Compound; Symmetry; Theory; Enthalpy of formation [eV/atom]
Ti2CS; P63/mmc; HSE06+D3; -1.5
perovskite NaOsO3; -; r2SCAN, corrected for spin-orbit coupling; -1.4